DFT results

Hg₃IrBr₉ (space group No. 147); r2SCAN+rVV10; net magnetization 0.0 Bohr magnetons per atom
TlCrGeSeS3 (space group R-3); DFT-r2SCAN; net magnetization 0.0 Bohr magnetons per atom
KBa₂O(AsO₄) (space group No. 140); DFT-HSE06; net magnetization 0.0 Bohr magnetons per atom
NiAuZn (space group P4/nmm); r2SCAN+rVV10; net magnetization 0.0 Bohr magnetons per atom